Simulation summary

With PBE, we obtain for KY₃S₃TeSe in P-6 a computed bandgap energy of 1.11 eV.